DFT results

Formula; Symmetry; System; observed; Method; Remark; Result
AlNiNb6; Pm-3, No. 200; -; -; r2SCAN; -; ΔEf -0.14 eV atom⁻¹
Fe5KO8; P4_332, No. 212; -; -; r²SCAN+U; -; "ρ 4.68 g cm⁻³; E_hull (compound itself excluded from the hull) 102 meV/atom"
FeMnMgS3; Cc, No. 9; -; -; r²SCAN+rVV10; -; ΔEf -1.05 eV atom⁻¹
Y2Si; I4/mcm; -; -; r2SCAN; -; ΔEf -0.58 eV atom⁻¹
Sr5GeP2; I-4, No. 82; -; -; r2SCAN; -; mean atomic volume 33.0 Å³ per atom
RhFeO3; R-3, No. 148; -; -; r²SCAN+U; -; "shear modulus 79 GPa; Young's modulus of elasticity 213 GPa"
Ca2CoO4; P21/c; transition: Néel; -; HSE06 fit to orders; from a doubtful fit; Curie–Weiss temperature ΘCW from a spin-model fit to HSE06 energies of magnetic orders -8 K
Bi2Zr5As; I4/mcm, No. 140; non-spin-polarized; -; r²SCAN+rVV10; -; "ρ 9.06 g cm⁻³; cohesive energy per atom 5.42 eV atom⁻¹; density of states at the Fermi level 0.781 per eV per atom"
Ni3B2; P4/mbm; -; Ni3B2 (phase not stated): density 7.5 g/cm³ (pycnometric); r2SCAN; -; "ρ 7.91 g cm⁻³; E_hull (compound itself excluded from the hull) 87 meV/atom; cohesive energy per atom 5.47 eV atom⁻¹; density of states at the Fermi level 0.62 per eV per atom"
NbGdSiN4; Cmcm, No. 63; -; -; r2SCAN; the magnetic order is undecided; "maximum atomic magnetic moment μ_max 6.93 μ_B; spontaneous magnetization 1.06 T; unsigned degree of spin polarisation at EF 72 %; energy gain of the FM state over the most stable alternative spin configuration 0.0 meV per magnetic atom"
Ag3ScZrTe5; P21/m; -; -; r²SCAN+rVV10; -; theoretical minimum direct band gap 0.16 eV
Cu2NiWO5; C2/m; -; -; r²SCAN+U; -; mean atomic volume 12.7 Å³ per atom